Q: What does TM give for Y3IrZn2Al3 in P-62m, No. 189?
A: The density of states within about 0.2 eV of the Fermi energy is 0.871 states/eV per atom.